Calculated properties

With HSE06 with spin–orbit coupling, we obtain for conduction electrons in Cs2CO3 in Pnma, No. 62 an absolute Seebeck coefficient S(T = 300 K) at doping level N = 1e+18 cm⁻³ of -419 μV K⁻¹, an absolute Seebeck coefficient S(T = 300 K) at doping level N = 1e+19 cm⁻³ of -228 μV K⁻¹ and an absolute Seebeck coefficient S(T = 300 K) at doping level N = 1e+20 cm⁻³ of -77 μV K⁻¹.
Calculations on conduction electrons in C4H6AgN3O3S in P-1, No. 2 with r2SCAN with spin–orbit coupling yield an absolute Seebeck coefficient S(T = 600 K) at doping level N = 1e+18 cm⁻³ of -672 μV K⁻¹, an absolute Seebeck coefficient S(T = 600 K) at doping level N = 1e+19 cm⁻³ of -474 μV K⁻¹, an absolute Seebeck coefficient S(T = 600 K) at doping level N = 1e+20 cm⁻³ of -277 μV K⁻¹ and an absolute Seebeck coefficient S(T = 600 K) at doping level N = 1e+21 cm⁻³ of -86 μV K⁻¹.
Calculations on the mercury zinc selenide HgZn3Se4 in Pmn21, No. 31 with r2SCAN yield a lattice dilation term of the bandgap temperature coefficient at 300 K of -0.03 meV/K, a zero-point lattice expansion (ZPLE) contribution to the band gap ZPR of -11 meV and an implicit (lattice dilation) shift of Eg at 300 K from its static-lattice value of -13 meV.
With r2SCAN+U, we obtain for the lanthanum chromium oxide LaCrO4 in I41/amd, No. 141 a root-mean-square displacement of La along one axis at 298 K of 0.082 Å, a root-mean-square displacement of Cr along one axis at 298 K of 0.080 Å and a root-mean-square displacement of O along one axis at 298 K of 0.114 Å.
With r2SCAN, we obtain for BaMnO2Se in Cmcm an O rms displacement from equilibrium along a, ⟨u_a²⟩^(1/2), at 298 K of 0.081 Å, a u_rms(O) along b at 298 K of 0.142 Å, a u_rms of O along c at 298 K of 0.090 Å, a Se rms displacement from equilibrium along a, ⟨u_a²⟩^(1/2), at 298 K of 0.103 Å, a u_rms(Se) along b at 298 K of 0.109 Å and a u_rms of Se along c at 298 K of 0.128 Å.
With r2SCAN with spin–orbit coupling, we obtain for p-type transport in Bi3O4Cl in C2/c, No. 15 an absolute Seebeck coefficient S(T = 900 K) at doping level N = 1e+18 cm⁻³ of 773 μV K⁻¹, an absolute Seebeck coefficient S(T = 900 K) at doping level N = 1e+19 cm⁻³ of 575 μV K⁻¹, an absolute Seebeck coefficient S(T = 900 K) at doping level N = 1e+20 cm⁻³ of 376 μV K⁻¹ and an absolute Seebeck coefficient S(T = 900 K) at doping level N = 1e+21 cm⁻³ of 175 μV K⁻¹.
With r2SCAN+U, we obtain for the tungsten molybdenum fluoride WMoF6 in R-3, No. 148 (T = 300 K) a cubic anharmonicity of the forces at classical thermal amplitudes as a percentage of the harmonic term of 20, a four-phonon share of heat-carrying phonon scattering in per cent of 14 and a wave-like tunneling share of κL in percent of 5.
With r2SCAN, we obtain for Ag4SO4Te in P213, No. 198 an average linear CTE at 1000 K of 16.7 10⁻⁶/K.
With r2SCAN+U, we obtain for the cobalt palladium platinum oxide CoPdPt2O6 in Cmmm, No. 65 (T = 300 K) a phonon thermal conductivity of 27 W/mK, an isotopically pure lattice thermal conductivity of 28 W/mK, a lattice thermal conductivity at a grain size of 100 nm of 13 W/mK, a lattice thermal diffusivity of 10 mm²/s, a volumetric specific heat at constant volume of 2.71 MJ/(m³ K) and an anharmonic phonon linewidth as a percentage of phonon frequency (weighted by heat capacity) of 1.0.
Calculations on the manganese platinum selenide Mn2PtSe6 in C2/m, No. 12 (T = 300 K) with r2SCAN+rVV10 yield an intragrain lattice thermal conductivity along a for a grain size of 100 nm of 4.5 W/mK, a lattice thermal conductivity κL of an individual 100 nm crystallite along the b axis of 16 W/mK and a grain-interior phonon thermal conductivity parallel to c at 100 nm grain size of 3.5 W/mK.
Calculations on Pt3In7 intermetallic in Im-3m, No. 229 with r2SCAN yield a root-mean-square displacement of Pt along one axis at 298 K of 0.080 Å and a root-mean-square displacement of In along one axis at 298 K of 0.097 Å.
Calculations on Al2Ga2Sb2O9 in Pbam, No. 55 with r2SCAN yield a constant-volume specific heat capacity at 298 K of 0.467 kJ/(kg K).